DFT results

α-cristobalite SiO2(101) with 4.9 single silanols per nm², band of the Si-O stretch of OH bonded to Si (mixed with the bend of OH bonded to Si; motion of the slab's own bonds; the lower in wavenumber of 2 such; 2 modes per cell) at the reacting site before the step O-MoCl4* + BEt3 → O-MoEtCl3* + BEt2Cl (earlier: MoCl5 binds at O-H and loses Cl as HCl), 1.6 nm² cell by r2SCAN+rVV10 (remark: not checked against measurements) → infrared intensity per cell for polarization perpendicular to the surface 32 km/mol